DFT results

Crystal, Symmetry, System, Theory, Theoretical VBM–CBM gap [eV]
Ba3SrAu2O, C2/m, -, vdW-DF3-opt2, 0.00
AlSBr, "C2/m, no. 12", -, evGW0@PBEsol, 5.76
W2MoSiC4, "P3m1, no. 156", "P3m1-ordered, unlike-pair fraction 10%", hybrid DFT (HSE06), 0.00
Nb2NiBi, "P2_1/m, no. 11", "(010) biaxial strain, ε = +0.5%", DFT (r2SCAN), 0.00
Mn2ClI5, Amm2, -, DFT-LDA, 0.00
Ta2NbW5, "Fmm2, no. 42", -, hybrid DFT (HSE06), 0.00
PbAl2ZrO6, "R32, no. 155", -, PBE0-1/3, 4.60
AgZnTe2, "Fdd2, no. 43", -, hybrid DFT (HSE06), 0.00